DFT results

Σ3 (112)[1-10] symmetric tilt grain boundary (coherent twin) in bcc W
functional: r2SCAN + Landauer transport
remark: this method missed its lab check; may not be converged
specific resistance: 0.989 fΩ m²
mean electron reflection probability: 45.3 %
Landauer conductance per area: 0.4580 ×10¹⁵ S/m²

the gas-phase reaction Si(CH3)3(NHSi(CH3)3) + cyclo[NHSiH2NHSiH2] → Si(CH3)3(cyclo[NSiH2NHSiH2]) + Si(CH3)3(NH2), second reactant: a molecular model of a silazane ring of two Si; surface modeled: silicon nitride
functional: ωB97X-D3(BJ)
Si-N distance (new bond in the first product): 1.73 Å
Si-N Mayer bond order (new bond in the first product): 1.06
Hirshfeld charge on the Si at the reaction site in the first product: 0.43 e
H-N distance (new bond in the second product): 1.01 Å
H-N Mayer bond order (new bond in the second product): 0.95

gas-phase reaction PH2(NiPr2) → PH2(NHiPr) + propene
functional: CCSD(T)//PBE0-D3(BJ)
remark: not checked against measurements
activation enthalpy at 298 K (one step): 279.7 kJ/mol

La5Pb3As in P63/mcm, r2SCAN structure
functional: LAK
remark: its Fermi surface is small, so slight doping could change this greatly
mean Fermi velocity: 1.98 ×10⁵ m/s

intermediate formed when MoOF₄ undergoes gas-phase ligand exchange with AlI₃ to yield MoOF₃I and AlFI₂, S = 0, old bonds retained and new bonds formed, not on the reaction path
functional: r2SCAN-D4//ωB97X-D3(BJ)
remark: not checked against measurements
enthalpy at 298 K relative to the separated reactants: -79.4 kJ/mol

T-phase (P42/nmc) HfO₂ (100) film with 8 layers of metal ions and vacuum on both sides, orientation referred to a 3.6 Å × 3.6 Å × 5.2 Å cell, in-plane strain ε_xx = ε_yy = -1.5%, uncovered faces
functional: r2SCAN+rVV10
remark: this method missed its lab check; the film left that phase as it relaxed, and what it became depends on the search
change from the bulk in the spacing between cation layers 1 and 2 (counted from the surface, mean of both faces): -33.0 %
change from the bulk in the spacing between cation layers 2 and 3 (counted from the surface, mean of both faces): 36.5 %
change from the bulk in the spacing between cation layers 3 and 4 (counted from the surface, mean of both faces): -25.0 %
change from the bulk in the spacing between cation layers 4 and 5 (counted from the surface, mean of both faces): 30.7 %

diamond cubic Si in Fd-3m, interstitial Nb, charge 0, spin 1/2, about C3v symmetry, nucleus: Nb with 10 Si at 2.45 to 2.81 Å, part of the defect and with the most spin
functional: DD-PBE0 on HSE06 geometries
remark: transition-metal guests' couplings missed their lab check; sensitive to the k-mesh; much of the isotropic part may be the PAW potential's error; the PAW potential put a test molecule's isotropic part far off; the orbital term is left out, and may be large
isotropic ⁹³Nb hyperfine coupling a: -41.6 MHz

ZrCl₄ adsorbate on dimerized Si₀.₅Ge₀.₅(100), 2×1 reconstruction, every dimer atom carrying exactly one Cl, adsorbed as the whole molecule, 0.82 per square nanometre
functional: ωB97M-V//r2SCAN+rVV10
remark: not checked against measurements; one random arrangement of the alloy
adsorption energy (negative if bound): -0.41 eV